K2AuCoO4(010) surface [Amm2, no. 38], 4.4 Å thick film by HISS => calculated bandgap 4.57 eV
Zr4NO(110) surface [I4_1md, no. 109], 5.4 Å thick film by WC => calculated bandgap 0.00 eV
KLuO2(11-20) surface [P6_3/mmc, no. 194], 5.0 Å thick film by HISS+SOC => calculated bandgap 3.21 eV
Rb3RhCl6 [P-3m1, no. 164] by HLE17 => calculated bandgap 2.31 eV
ordered ZrSe0.5Te0.75S0.75 [Cm, no. 8] by LAK => calculated bandgap 0.24 eV
Ni3Si [I4/mmm], (100) surface, 7.0 Å film by hybrid DFT (HSE06) => calculated bandgap 0.00 eV [experiment: bulk Ni3Si (Pm-3m): band gap 0 eV (metallic, no gap)]
GaAl2P3(010) surface [Cmc2_1, no. 36], 10.0 Å thick film by hybrid DFT (HSE06) => calculated bandgap 2.51 eV
Zn2In3MnS8 [R-3m, no. 166] by OFR2 => calculated bandgap 0.00 eV
NbMoS3Se [Pm] by DFT-LDA => calculated bandgap 0.00 eV
La6In2Al(10-10) surface [P-62m, no. 189], 14.6 Å thick film by HSE12s => calculated bandgap 0.00 eV
CaOBr [C2/m], sheet, 1 layer by DFT (PBEsol) => calculated bandgap 2.99 eV
Hf3Pt2PdZnIn2 [Amm2], (010) surface, 6.4 Å film by HSE03 => calculated bandgap 0.00 eV
RbHS [R3m], (11-20) surface, 15.5 Å film by r²SCAN+D3(BJ) => calculated bandgap 3.59 eV
Zr4Ag3(100) surface [I4/mmm, no. 139], 5.0 Å thick film by hybrid DFT (HSE06) => calculated bandgap 0.00 eV
Ta2Nb3Ru [Cmmm, no. 65] by BEEF-vdW => calculated bandgap 0.00 eV
NbW3Co3NiGe4 [Pm, no. 6] by hybrid DFT (HSE06) => calculated bandgap 0.00 eV
Y3Sc2InN6(010) surface [Cmmm, no. 65], 7.1 Å thick film by HSEsol => calculated bandgap 2.16 eV
Bi5Se8 [F-43m, no. 216] by DFT (r2SCAN) => calculated bandgap 0.00 eV
MgNbOsGa(110) surface [F-43m, no. 216], 6.6 Å thick film by hybrid DFT (HSE06) => calculated bandgap 0.00 eV
Mn4CuS8(001) surface [F-43m, no. 216], 9.2 Å thick film by HSEsol (remark: not the ground state) => calculated bandgap 0.00 eV
Cd4MnS4Se [I-4], (100) surface, 9.2 Å film by hybrid DFT (HSE06) => calculated bandgap 2.19 eV
Ta4Co5(100) surface [I4/mmm, no. 139], 12.0 Å thick film by DFT (r2SCAN) => calculated bandgap 0.00 eV
Pd3V2S8 [P-3m1, no. 164] by mBEEF => calculated bandgap 1.45 eV
AlGaPbBr6 [R3, no. 146] by HSE06+D3(BJ) => calculated bandgap 3.60 eV